Within LDA, ZrHfO4 (I4_1/a, #88) is found to have a formation energy referenced to the P42/nmc phases of HfO2 and ZrO2 of 1.101 meV per atom.